Computed values

| Crystal | Case | Functional | Remark | Change in transition-state energy from the clean surface, with both energies relative to the gas [eV] |
|---|---|---|---|---|
| decomposition of surface-bound CH<sub>3</sub>CH<sub>2</sub>OH to surface-bound CH<sub>2</sub>CH<sub>2</sub>OH and H on Ir(111) with 2.9 coadsorbed CH<sub>2</sub>CHCH<sub>2</sub> per nm² | 1.03 nm² cell | rev-vdW-DF2 | this method missed its lab check on clean surfaces' barriers; it binds differently on the clean surface | 0.43 |